a-InGaZnO4 (cooling rate 270 K/ps), O atom (neighbours Ga at 1.88 Å (which has 4 O), Ga at 1.89 Å (4 O), Ga at 2.01 Å (4 O); 2.16 Å from the defect) at an O vacancy holding one H (charge +1; as H on metal; the missing O was bonded to 2 In and 2 Ga; nearest metals Ga at 1.8 Å, In at 2.1 Å, Ga at 2.3 Å, In at 2.5 Å and In at 3.6 Å)
functional: HSE06 on r2SCAN geometries
remark: such values missed their lab check; a learned potential made the glass
oxygen-17 quadrupolar coupling C_Q: 5.88 MHz
quadrupole asymmetry parameter η: 0.37